AlN (aluminum nitride), Si-N pair (Si_Al–N_i), charge +1, spin 1/2, about Cs symmetry, nucleus: N with 1 N at 1.35 Å and 3 Al at 1.88 to 1.96 Å, 1.35 Å from the atom with the most spin by r2SCAN on HSE06 geometries (remark: in a test radical the isotropic part was over 25% off the all-electron value) → ¹⁴N Fermi contact hyperfine constant 17.4 MHz, dipolar hyperfine coupling T of ¹⁴N (A∥ = A_iso + 2T) 18.1 MHz
wurtzite GaN (P63mc), B on Ga's site next to Mg on Ga's site, charge 0, spin 1/2, about C1 symmetry, nucleus: N with 3 Ga at 1.93 to 1.94 Å, with the most spin by DD-PBE0 on HSE06 geometries → ¹⁴N Fermi contact hyperfine constant 28.9 MHz, dipolar hyperfine coupling T of ¹⁴N (A∥ = A_iso + 2T) 37.1 MHz, ¹⁴N NQCC 4.38 MHz, atomic spin population (Voronoi partitioning) 0.808 electrons
cubic boron nitride, S-vacancy pair (S_N–V_B), charge -1, spin 1/2, about C3v symmetry, nucleus: N with 4 B at 1.55 to 1.60 Å, 4.81 Å from the atom with the most spin, mean of 3 alike by r2SCAN on HSE06 geometries (remark: in a test radical the isotropic part was over 25% off the all-electron value) → ¹⁴N Fermi contact hyperfine constant 3.94 MHz, dipolar hyperfine coupling T of ¹⁴N (A∥ = A_iso + 2T) 0.87 MHz
sinoite (disilicon dinitride oxide), B-F pair (B_Si–F_O), charge -1, spin 1/2, about C1 symmetry, nucleus: N with 3 Si at 1.69 to 1.91 Å, 1.91 Å from the atom with the most spin by HSE06 (remark: this charge is never the stable one) → ¹⁴N Fermi contact hyperfine constant 78.6 MHz, dipolar hyperfine coupling T of ¹⁴N (A∥ = A_iso + 2T) 4.43 MHz, ¹⁴N NQCC -2.11 MHz, η_Q 0.19, atomic spin population (Voronoi partitioning) 0.117 electrons, s-projected spin magnetization within the atom's PAW sphere 0.025 electrons
β-Si3N4 (P63/m), interstitial Ag, charge -2, spin 1/2, about Cs symmetry, nucleus: N with 4 Si at 1.75 to 1.93 Å, 1.92 Å from the atom with the most spin by r2SCAN on HSE06 geometries (remark: this charge is never the stable one; in a test radical the isotropic part was over 25% off the all-electron value) → ¹⁴N Fermi contact hyperfine constant 12.9 MHz, dipolar hyperfine coupling T of ¹⁴N (A∥ = A_iso + 2T) 4.72 MHz
ordered Hf0.5Zr0.5O2 (Pc), Al-N pair (Al_Hf–N_O), polar orthorhombic phase, Hf and Zr in alternate (001) planes, charge +1, spin 1/2, on the O site with 2 Hf and 1 Zr at a mean 2.11 Å, about C1 symmetry, nucleus: N with 1 O at 1.40 Å, 1 Al at 1.93 Å and 1 Zr at 2.36 Å, part of the defect and with the most spin by r2SCAN on HSE06 geometries (remark: in a test radical the isotropic part was over 25% off the all-electron value) → ¹⁴N Fermi contact hyperfine constant 58.9 MHz, dipolar hyperfine coupling T of ¹⁴N (A∥ = A_iso + 2T) 42.4 MHz